Calculated properties

crystal	symmetry	system	method	result	experiment
Be3SiO5	P21, monoclinic	-	r2SCAN	crystal density 2.93 g/cm^3; signed distance to the hull of all other phases (positive above) 110 meV/atom; cohesive energy 6.26 eV per atom	-
WMnCo2O6	R3, rhombohedral	-	r²SCAN+U	crystal density 6.84 g/cm^3	-
V2NaO3	P1, triclinic	-	r²SCAN+U	crystal density 4.59 g/cm^3	-
LiZnVO4	Imma	-	r2SCAN	crystal density 4.42 g/cm^3; signed distance to the hull of all other phases (positive above) 20 meV/atom; cohesive energy 5.03 eV per atom	LiZnVO4 (spinel, Fd-3m): density = 4.34 g/cm³ (high-pressure spinel form, X-ray density)
CsF2	Pa-3	-	r2SCAN	crystal density 3.48 g/cm^3; cohesive energy 2.78 eV per atom	-
AlFeCoO4	Imma, orthorhombic	-	r²SCAN+U	crystal density 4.81 g/cm^3; signed distance to the hull of all other phases (positive above) 19 meV/atom	-
Ni3Si (trinickel silicide)	I4/mmm, tetragonal	-	r2SCAN	crystal density 8.12 g/cm^3; signed distance to the hull of all other phases (positive above) 47 meV/atom; cohesive energy 5.05 eV per atom; Fermi-level density of states 0.50 per eV per atom	Ni3Si (Pm-3m): density = 7.91 g/cm³ (X-ray)
Ca(O2)2 (calcium superoxide)	P42/mnm, tetragonal	-	r2SCAN	crystal density 2.30 g/cm^3; signed distance to the hull of all other phases (positive above) 141 meV/atom; cohesive energy 3.85 eV per atom	-
anti-Ruddlesden-Popper Ca4P2O	-	-	vdW-DF-cx	crystal density 2.67 g/cm^3; signed distance to the hull of all other phases (positive above) -44 meV/atom	-
RbMnCl4	P4/mmm	-	r²SCAN+U	crystal density 2.63 g/cm^3; signed distance to the hull of all other phases (positive above) 112 meV/atom; Fermi-level density of states 0.11 per eV per atom	-
SnAgBa	P63/mmc, hexagonal	spin polarization neglected	r2SCAN	crystal density 6.11 g/cm^3; cohesive energy 3.25 eV per atom; Fermi-level density of states 1.08 per eV per atom	-
GaMn6Ge	I-4m2, tetragonal	-	r2SCAN	crystal density 7.06 g/cm^3; cohesive energy 3.40 eV per atom; Fermi-level density of states 0.52 per eV per atom	-
AgLaAs2	Imm2, orthorhombic	-	r²SCAN+rVV10	crystal density 7.32 g/cm^3; cohesive energy 4.34 eV per atom; Fermi-level density of states 0.133 per eV per atom	-
8H-SiC	P63mc	-	PBE	crystal density 3.17 g/cm^3; signed distance to the hull of all other phases (positive above) -204 meV/atom; cohesive energy 6.41 eV per atom	SiC (moissanite (hexagonal), P63mc): density = 3.2 g/cm³; SiC (phase not stated): cohesive energy = 1230 kJ/mol, or 6.374 eV per atom
AlAsO4 (aluminum orthoarsenate)	Pbcn, orthorhombic	-	r2SCAN	crystal density 5.30 g/cm^3; signed distance to the hull of all other phases (positive above) 144 meV/atom; cohesive energy 5.00 eV per atom	AlAsO4 (P3121): density = 3.25 g/cm³
Mn6Na5Sb4As2	Cmm2, orthorhombic	-	r2SCAN	crystal density 4.35 g/cm^3; signed distance to the hull of all other phases (positive above) 47 meV/atom; cohesive energy 2.89 eV per atom; Fermi-level density of states 0.30 per eV per atom	-